| formula | system | method | remark | most stable charge state over the full Si bandgap [e] |
|---|---|---|---|---|
| P on Si's site near the interface of HfO2/SiO2 on Si(001) | 3.1 Å deep in Si, interface 1, top SiO$_{2}$/Si(001) interface | TASK | one site in one model; shallow levels aren't counted | 1 |
| interstitial O near the SiO$_{2}$/Si(001) interface under 1.5% biaxial tensile strain | 0.5 Å into the Si from interface 1, bonded to 2 Si at charge 0 | HISS | one site in one model; shallow levels aren't counted; includes a wider rearrangement of the stack; the defect moves or rebonds away from this site | 0.00 |